VASP (PBEsol) run on arsenic-doped ZnTe with a dopant concentration of 10^20.47 cm⁻³, annealed at 450 °C after growth at 1000 °C, an anion share of 0.2 and a hydrogen partial pressure of 10^−1 bar finished: decimal logarithm of the hole number density per cubic centimetre = 20.47, base-10 logarithm of the equilibrium solubility in cm⁻³ = 20.49, solute supersaturation Δμ = -0.0149 eV
VASP (PBEsol with hybrid band edges) run on 40% WSe2-alloyed MoSe2:Nb (N_Nb = 10^20.5 cm⁻³, T_growth = 1100 °C, anion share = 0.65) finished: decimal logarithm of the hole number density per cubic centimetre = 20.50, acceptor ionisation energy = 0.144 eV, base-10 logarithm of the equilibrium solubility in cm⁻³ = 20.80, solute supersaturation Δμ = -0.194 eV
HSE06 defect energies with mass action run on WSe2, doped with 10^19.5 cm⁻³ Nb, grown at 1000 °C with anion share 0.3 and 10^−3.5 bar of hydrogen, annealed at 425 °C finished: decimal logarithm of the hole number density per cubic centimetre = 18.65, solute supersaturation Δμ = -0.883 eV
Our DFT code (r2SCAN) run on SnS with Li impurities at 10^18.7 cm⁻³, grown at 300 °C under conditions corresponding to 0.5 on a scale from anion-poor (0) to anion-rich (1) finished: decimal logarithm of the hole number density per cubic centimetre = 19.04, acceptor ionisation energy = 0.00141 eV, base-10 logarithm of the equilibrium solubility in cm⁻³ = 19.89, solute supersaturation Δμ = -0.260 eV
VASP (PBEsol with hybrid band edges) run on GaAs, doped with 10^19.15 cm⁻³ Zn, grown at 850 °C with anion share 0.8 finished: decimal logarithm of the hole number density per cubic centimetre = 19.14, acceptor ionisation energy = 0.0223 eV, solute supersaturation Δμ = -0.491 eV
HSE06 defect energies in mass action run on Al-doped 4H-SiC (10^20.45 cm⁻³) grown at 2200 °C with an anion share of 1 finished: decimal logarithm of the hole number density per cubic centimetre = 19.65, solute supersaturation Δμ = 0.151 eV
VASP (PBEsol) run on diamond (C) containing 10^18.8 B atoms/cm³ after growth at 900 °C finished: decimal logarithm of the hole number density per cubic centimetre = 17.50, base-10 logarithm of the equilibrium solubility in cm⁻³ = 18.80, solute supersaturation Δμ = 0.00149 eV
HSE06 defect energies in mass action run on GaSe with Zn impurities at 10^18 cm⁻³, grown at 900 °C under conditions corresponding to 0.8 on a scale from anion-poor (0) to anion-rich (1) finished: decimal logarithm of the hole number density per cubic centimetre = 16.21, base-10 logarithm of the equilibrium solubility in cm⁻³ = 18.11, solute supersaturation Δμ = -0.0448 eV
VASP (PBEsol) run on CdTe with As impurities at 10^17.8 cm⁻³, grown at 1000 °C under conditions corresponding to 0.2 on a scale from anion-poor (0) to anion-rich (1) finished: decimal logarithm of the hole number density per cubic centimetre = 17.73, acceptor ionisation energy = 0.0498 eV, base-10 logarithm of the equilibrium solubility in cm⁻³ = 19.98, solute supersaturation Δμ = -0.823 eV
Our DFT code (r2SCAN) run on MoS2 with Nb impurities at 10^17 cm⁻³, grown at 700 °C under conditions corresponding to 0 on a scale from anion-poor (0) to anion-rich (1) finished: decimal logarithm of the hole number density per cubic centimetre = 16.86, acceptor ionisation energy = 0.0980 eV, solute supersaturation Δμ = -0.852 eV
HSE (25% exact exchange in Si, 33% in Ge) defect energies with mass action run on silicon with gallium and antimony concentrations of 10^20 and 10^16 cm⁻³ respectively, grown at 1200 °C under a hydrogen partial pressure of 10^−1 bar and post-annealed at 300 °C finished: decimal logarithm of the hole number density per cubic centimetre = 20.00, base-10 logarithm of the equilibrium solubility in cm⁻³ = 20.06, solute supersaturation Δμ = -0.0361 eV
VASP (PBEsol) run on 4H-SiC, doped with 10^18.8 cm⁻³ Al, grown at 1950 °C with anion share 0.4 and 10^−1 bar of hydrogen (remark: hydrogen from H2 or its compound with the anion, whichever gives it the lower chemical potential) finished: decimal logarithm of the hole number density per cubic centimetre = 18.08, log₁₀(compensating charge density/cm⁻³) = 14.84, solute supersaturation Δμ = -1.08 eV